Simulation summary

| compound | case | functional | remark | quadrupole coupling C_Q of ¹⁷O [MHz] | field-gradient asymmetry η |
|---|---|---|---|---|---|
| InGaZnO4 (amorphous, quench rate = 3 K/ps) | O atom (bonded to 3 In at 1.99 to 2.15 Å), quenched structure 8, no defects | r²SCAN | such values missed their lab check; a learned potential made the glass | 4.74 | 0.75 |